| Formula | System | Functional | Remark | Maximum deposition temperature within the ALD window, scanned from 50 to 400 °C [°C] |
|---|---|---|---|---|
| thermal ALD of Rh on Rh(211) from Rh(EtCp)(cod), then N2H4 | doses: 10 Pa for 2 s then 100 Pa for 10 s, with 5 s purges, cod: 1,5-cyclooctadiene | a mean-field microkinetic model on rev-vdW-DF2 (worse than guessing on published processes) | this model missed its lab check; every site acts as a step edge in the model; the precursor already loosens a ligand as it lands; the model has no sink for the precursor's carbon, so any that stays limits growth; no sign that the precursor is stable; rests on which adsorbates are assumed to crowd each other; the precursor may go on decomposing, so the real window may end far lower; the film may be impure | 400 |